Calculated properties

LiPd6Pt (space group Fm-3m)
functional: r²SCAN
volume-normalized absorption cross section of a small nanosphere in water (400–700 nm): 17 μm²/μm³
volume-normalized absorption cross section of a small nanosphere in water (700–1350 nm): 2.0 μm²/μm³

La2Te5O13 (space group P-1)
functional: r2SCAN+rVV10
E_f: -1.88 eV/atom

C18H28CuN6O10 (space group P-1)
functional: HSE06
calculated smallest direct band-gap energy E_g,dir: 2.25 eV

LaNiPtAl (space group R3m)
functional: r²SCAN
shear elastic modulus: 31.5 GPa
tensile modulus: 85.2 GPa
Poisson's ratio ν: 0.35
volumetric mass density: 8.78 g/cm3
bulk modulus: 96.2 GPa
universal anisotropy factor A_U: 1.0

MgCo2Ge2 (space group I4/mmm)
functional: r²SCAN
11 component of the elastic stiffness tensor in Voigt notation: 192 GPa
12 component of the elastic stiffness tensor in Voigt notation: 95.2 GPa
13 component of the elastic stiffness tensor in Voigt notation: 87.3 GPa
33 component of the elastic stiffness tensor in Voigt notation: 224 GPa
44 component of the elastic stiffness tensor in Voigt notation: 24.1 GPa
66 component of the elastic stiffness tensor in Voigt notation: 67.9 GPa

Cs2CdCr4O14·2H2O (space group P-1)
functional: r²SCAN
average Bader volume per Cs atom: 35.5 Å3
average Bader volume per Cd atom: 14.7 Å3
average Bader volume per Cr atom: 7.4 Å3
average Bader volume per O atom: 18.2 Å3
average Bader volume per H atom: 1.8 Å3

ScFeAl4 (space group Pmma)
functional: r²SCAN
d(log moment)/d(log volume): 5.12
bulk modulus: 97.9 GPa

silver mercuric iodide (space group P-42m)
functional: r2SCAN+rVV10
m_e* (DOS): 0.30 m_0
N_C (300 K): 4e+18 per cm³
gap to the next-higher conduction band: 1.93 eV
effective hole mass: 1.1 m_0
valence band DOS mass: 2.9 m_0
effective density of states in the valence band at room temperature: 1.2e+20 per cm³